First-principles data

Crystal	System	Method	Remark	Decadic logarithm of the rate coefficient in s⁻¹ for reaction out of the adsorbed state at 250 °C
SiOCH, modeled as methylated amorphous SiO2 with 2.8 Si-CH3 and 1.4 OH per nm²	reaction Ru(tmm)(CO)3 → Ru(tmm)(CO)2* + CO (Ru(tmm)(CO)3 = tricarbonyl(trimethylenemethane)ruthenium) at a full inhibitor layer of bis(dimethylamino)dimethylsilane (bound by SiMe2(NMe2)2 + H* → SiC4H12N* + C2H7N; 0.7 per nm²), 1.45 nm² cell, gas at 10 Pa	transition-state theory on HSE06-D3(BJ)//r²SCAN+rVV10	not checked against measurements; from a constrained structure, not a true saddle; one patch of a glass that a learned potential made; the constraint may raise the top; the slab may have a lower form; with estimated vibrations	-14.3